Relaxed structures from a DFT study of a free-standing (0001) film of 2 cation layers cut from wurtzite (P63mc) AlN; 2×2 cell, with 3 × (F⁻ added on the positive face and H⁺ added on the negative face) per 33 Å² cell

They can include metastable forms, forms that only their symmetry keeps from distorting, and reference structures, such as a clean host or a free molecule. Many lattices were held, and may come from another functional. Learned potentials proposed many of the starting structures, and made any amorphous part.

A film (8 Al, 3 F, 3 H and 8 N atoms), relaxed in r2SCAN+rVV10:
22
Lattice="6.2034 0 0 3.1017 5.3723 0 0 0 19.9" pbc="T T F"
H 3.074 3.799 7.015
H 1.388 0.927 7.078
H 4.76 0.927 7.078
N 3.074 3.683 8.03
N 1.509 0.93 8.094
N 4.64 0.93 8.094
N 6.176 3.577 8.197
Al 3.074 1.879 8.551
Al 4.693 4.484 8.689
Al 7.659 4.484 8.689
Al 6.176 1.863 8.774
N 3.074 1.963 10.371
N 4.644 4.552 10.58
N 7.708 4.552 10.58
N 6.176 1.741 10.721
Al 3.074 3.697 11.137
Al 1.679 0.944 11.154
Al 4.469 0.944 11.154
Al 6.176 3.607 11.239
F 3.074 0.649 12.399
F 3.076 3.514 12.787
F 6.177 3.373 12.885

A film (8 Al, 3 F, 3 H and 8 N atoms), relaxed in r2SCAN+rVV10:
22
Lattice="6.2034 0 0 3.1017 5.3723 0 0 0 19.4" pbc="T T F"
H 4.652 1.105 7.007
H 3.284 3.474 7.007
H 6.019 3.474 7.007
N 4.652 0.936 8.013
N 3.138 3.559 8.013
N 6.166 3.559 8.013
N 1.55 0.894 8.53
Al 7.753 4.475 8.492
Al 3.115 1.797 8.773
Al 6.188 1.797 8.773
Al 4.652 4.458 8.773
N 7.753 4.475 10.276
N 3.185 1.837 10.662
N 6.119 1.837 10.662
N 4.652 4.378 10.662
Al 1.55 0.894 10.776
Al 4.652 0.729 11.254
Al 2.958 3.662 11.254
Al 6.345 3.662 11.254
F 7.753 3.02 12.393
F 6.494 5.203 12.393
F 9.013 5.203 12.393

A film (8 Al, 3 F, 3 H and 8 N atoms), relaxed in r2SCAN+rVV10:
22
Lattice="6.2034 0 0 3.1017 5.3723 0 0 0 19.5" pbc="T T F"
H 1.645 0.916 6.983
H 6.268 3.652 6.983
H 3.035 3.543 7.121
N 1.509 0.89 7.994
N 6.178 3.547 7.994
N 3.071 3.564 8.143
N 4.536 0.828 8.43
Al 6.118 1.741 8.564
Al 4.666 4.484 8.674
Al 3.017 1.778 8.787
Al 7.7 4.41 8.787
N 6.217 1.798 10.393
N 4.832 4.58 10.472
Al 4.637 0.886 10.622
N 3.064 1.871 10.697
N 7.805 4.403 10.697
Al 1.439 0.992 11.293
Al 6.232 3.435 11.293
Al 3.343 3.721 11.353
F 7.368 2.462 12.517
F 4.799 3.084 12.464
F 3.519 5.299 12.464
